MgAuPdZn in F-43m / WC / ΔEf: -0.5 eV/atom
Sn2Si2CGe3 in Amm2 / DFT (LDA) (remark: without LO-TO splitting) / highest optical phonon frequency at Γ: 525 cm^-1
Cd3ZnS2Te2 in P3m1, under 4.5 GPa / PET-MAD-S 1.6 (machine-learned potential) / lowest zone-center optical phonon frequency (negative if imaginary): 22.53 cm^-1
La6MoO12 in R-3, under 2 GPa / DFT-r2SCAN / calculated band gap: 2.8 eV
wurtzite aluminium arsenide, uniaxially strained by +2.4% along [0001] / QSGW / calculated band gap: 2.5 eV; vs experimental value: unstrained AlAs (zincblende, F-43m): band gap 2.15 eV (300 K, indirect, excitonic gap, photoluminescence)
LiSrSb in P6_3/mmc / HSE06+BSE / median of the optical transition energies: 3.006 eV
RuPtO4 in Cmmm, (001) biaxial strain, ε = +1.2% / DFT-r2SCAN / volume: 11 Å³/atom
Ru3Sb in P63/mmc / DFT-PBEsol (remark: without LO-TO splitting) / highest optical phonon frequency at Γ: 240 cm^-1
Ta2TiSi2C5 in P3m1, (11-20) biaxial strain, ε = -1.5% / DFT-r2SCAN / lowest zone-center optical phonon frequency (negative if imaginary): 55.67 cm^-1
Na3H2At in I4/mmm / EV93 / average high-frequency dielectric constant: 3.386 / direction-averaged n(0): 1.840 / birefringence Δn (ne − no): -0.009
KLi2Cu3P2 in R-3m / DFT-PBEsol (remark: without LO-TO splitting) / highest optical phonon frequency at Γ: 405 cm^-1
KInMo2O8 in P-3m1 / rMS-RPBEl / calculated band gap: 4.3 eV